Calculated properties

According to MACE-MPA-0 (machine-learned potential), orthorhombic ScTaGaAl (Pmm2, no. 25) has a shear modulus (Hill average) of 63.47 GPa, a Young's modulus (Hill average) of 162.1 GPa, a Poisson's ratio (Hill average) of 0.277, a longitudinal speed of sound in a polycrystal of 5.151 km/s, a transverse speed of sound in a polycrystal of 2.861 km/s and an elastic Debye temperature of 367.0 K.
According to r2SCAN+D3(BJ)-ATM, rhombohedral Hf3Nb2C5 (R-3m, no. 166) (remark: doubtful: it includes the strain energy of another functional's geometry) has a formation energy of -1.0 eV/atom.
In experiments on bulk SiC (3C, F-43m), the band gap is 2.23 eV. At the DFT-LDA level, a (110)-oriented zinc-blende SiC surface (film thickness: 6.2 Å, termination: H) shows a theoretical band gap of 2.4 eV.
At the HSE06@PBE level, a neutral Ge vacancy in orthorhombic MgZnGeO4 (I212121, no. 24) (28-atom supercell) (remark: doubtful) shows a theoretical widest gap near the Fermi level of 2.362 eV.
According to PBE+D3(BJ), trigonal ordered In0.5Ga0.5S0.5Se0.5 (P3m1, no. 156) has a theoretical widest gap near the Fermi level of 0.671 eV and a theoretical gap between filled and empty levels of 0.671 eV.
At the hybrid DFT (HSE06) level, a (0001) film of GeO2 (about 10 Å thick, with Se for the outermost O) (remark: doubtful: the step to a band edge, which was taken from another method's bands, may not hold here) shows an electron affinity of 5.4 eV.
According to PET-OMat-S (machine-learned potential), Fe4CoNi3 (Cmmm) has a formation energy of 0.0 eV/atom.
According to DFT (PBE), trigonal Sr2In2GaPb (P3m1, no. 156) (remark: doubtful) has a density of states within about 0.4 eV of the Fermi level of 0.455 states/eV per atom.